When Bi substituting for Si (site 2 of 4) in SnSi4 (C2/c) (1 in 24) is calculated with optB88-vdW (remark: doubtful: it includes the strain energy of another functional's geometry), the substitution energy is 1.16 eV.